Simulation summary

tetragonal UIn3 (space group I4/mmm) by r2SCAN meta-GGA → max. atomic moment 2.74 μ_B, saturation magnetization 0.00 T, absolute value of the spin polarization at EF 0.0 %, magnetic energy difference ΔE = E_other − EFM (lowest-energy other order) -62.2 meV per magnetic atom; vs expt.: UIn3 (AuCu3 type, Pm-3m): ordered moment = 1 μB (for U, neutron diffraction or Mössbauer)
monoclinic ScOF (space group P21/c) by r2SCAN+D4 → calculated density 3.90 g cm⁻³, energy above the convex hull of competing phases -25 meV atom⁻¹
3C-SiC:NV⁻ with one back C at an applied strain of (−1.3, −2, 0)% by PBE (216 sites) → axial zero-field splitting (ZFS) constant D 1128 MHz, zero-field splitting parameter E 216 MHz, isotropic part of the ¹³C hyperfine tensor at C1 55.7 MHz, anisotropic hyperfine constant b of ¹³C at C1 28.4 MHz
ZnSbO2Cl (space group Cmcm) by r2SCAN+D4 → calculated density 3.97 g cm⁻³
NaLuSe2 (space group R-3m) by r2SCAN+rVV10 → calculated density 6.12 g cm⁻³, energy above the convex hull of competing phases -156 meV atom⁻¹, cohesive energy 4.71 eV per atom
trigonal Ca2IrBe (space group P-3m1), (10-10)-oriented surface by r2SCAN meta-GGA → surface energy γ 0.73 J/m2
Mo3P7 (space group Im-3m), (211) surface by r2SCAN meta-GGA → E_vac − EF 4.95 eV
Ni2RuZnGa2 (space group P4/mmm) by r2SCAN meta-GGA → formation energy -0.34 eV per atom
rhombohedral SrCd2Br6 (space group R-3) by r2SCAN meta-GGA → electron density-of-states effective mass 0.37 m0, lightest principal electron mass 0.37 m0, electron effective mass in the heaviest direction 0.41 m0, energy separation to the next conduction band at the CBM 1.29 eV, density of states effective mass of holes mdh 9.01 m0, mh* along the lightest direction 1.76 m0
trigonal B2PN (space group P3m1) by HSE06 hybrid DFT → calculated VBM–CBM gap 1.20 eV
tetragonal TiRu2Ge2 (space group P4/mmm) by r2SCAN meta-GGA → calculated density 8.53 g cm⁻³, energy above the convex hull of competing phases 143 meV atom⁻¹, cohesive energy 5.48 eV per atom, N(EF) 0.15 per eV per atom
rhombohedral LiScS2 (space group R-3m) by r2SCAN meta-GGA → formation energy -2.02 eV per atom
rhombohedral Lu2SiI2 (space group R-3m) by r2SCAN+rVV10 → exfoliation energy 13.8 meV/Å²
AcBO3 (space group P21/m), (100) surface by r2SCAN meta-GGA → surface energy γ 0.78 J/m2
rhombohedral ScWN3 (space group R-3), hydrogen interstitial by the study of a defect (r2SCAN, against HSE06's band edges, with one trapped carrier's self-interaction removed) → defect formation energy at mid-gap under the most favorable growth conditions 0.27 eV
GaAs–GaP alloy (40% GaP) doped with Be to 10^16.87 cm⁻³ and grown at 720 °C at anion share 0.5 by r2SCAN (remark: an upper limit) → base-10 logarithm of the compensating charge per cubic centimeter 12